Compound  Symmetry  Functional  Hole mass (harmonic mean over directions) [m_e]
Al4SbPBi2  No. 82  DFT (r2SCAN)  0.193